rSCAN run on Cs2AuAs (Cmcm) finished: formation energy = -0.57 eV per atom
LAK run on BaCoNiSb2 (No. 119) (remark: doubtful: it includes the strain energy of another functional's geometry) finished: formation energy = -0.38 eV per atom
r²SCAN run on BaC2Ru2 (No. 139) finished: formation energy = 0.00 eV per atom
GGA-PBEsol run on S6Te2V3W (No. 156) (remark: doubtful: it includes the strain energy of another functional's geometry) finished: formation energy = -0.76 eV per atom
HSE run on C4SiTa2Ti (No. 156) finished: formation energy = -0.12 eV per atom
HSE06+D3(BJ) run on I6Na2Pt (No. 148) finished: formation energy = -1.05 eV per atom
PBEsol+D3 run on AgGa4InS4Se4 (No. 111) (remark: doubtful: it includes the strain energy of another functional's geometry) finished: formation energy = -0.57 eV per atom
GGA-PBEsol run on Ru2CuPtO8 (Immm) finished: formation energy = -0.84 eV per atom
GGA-PBEsol run on AuBaPtZn2 (No. 107) finished: formation energy = -0.53 eV per atom
SG4 run on CaScSe2 (No. 123) finished: formation energy = -1.74 eV per atom
TPSS run on Be2Cd2HgTe5 (No. 160) (remark: doubtful: it includes the strain energy of another functional's geometry) finished: formation energy = -0.23 eV per atom
MACE-MPA-0 (machine-learned potential) run on inverse perovskite OSnSr3 finished: formation energy = -1.57 eV per atom
MS-PBEl run on HgSeSn (No. 156) finished: formation energy = -0.20 eV per atom
r²SCAN run on As5BGa2In2 (No. 119) finished: formation energy = -0.18 eV per atom
GGA-PBEsol run on BiClS2Sr (No. 12) finished: formation energy = -1.36 eV per atom
GGA-PBEsol run on KNbTe2 (No. 194) finished: formation energy = -0.67 eV per atom
MACE-MPA-0+D3(BJ) (machine-learned potential) run on SbAsO4 (I41/a) finished: formation energy = -1.42 eV per atom
GGA-PBEsol run on CuPd2Zr (No. 139) finished: formation energy = -0.63 eV per atom
r²SCAN run on GaTiO (P4/nmm) finished: formation energy = -1.28 eV per atom
HSE run on CuLuSSe (No. 156) (remark: doubtful: it includes the strain energy of another functional's geometry) finished: formation energy = -1.48 eV per atom
GGA-PBEsol run on PbSnTe3Zn (No. 44) finished: formation energy = -0.24 eV per atom
HSE run on AgPt5Ta2 (No. 123) finished: formation energy = -0.69 eV per atom
r²SCAN run on Br2Cl2ORbV (No. 5) finished: formation energy = -1.73 eV per atom
HSE run on Ag2TaW3 (No. 65) (remark: doubtful: it includes the strain energy of another functional's geometry) finished: formation energy = 0.41 eV per atom
PET-MAD-S 1.6+D3(BJ) (machine-learned potential) run on FrLuTe2 (No. 194) finished: formation energy = -1.52 eV per atom
WC run on H6MgSr2 (No. 164) finished: formation energy = -0.49 eV per atom
rev-vdW-DF2 run on ordered Zr2Ge0.5Si0.5 (No. 97) finished: formation energy = -0.75 eV per atom
r²SCAN run on CdPbSSe (No. 187) finished: formation energy = -0.64 eV per atom
GAM run on ZrNi2Ge (P63/mmc) finished: formation energy = -0.55 eV per atom
GGA-PBEsol run on GaO2Pd (No. 166) finished: formation energy = -1.30 eV per atom
r2SCAN+D3(BJ)-ATM run on AgH6LiNaRh (No. 216) finished: formation energy = -0.26 eV per atom
PET-MAD-S 1.6 (machine-learned potential) run on AsBiSb2Sn2Zn2 (No. 5) finished: formation energy = -0.10 eV per atom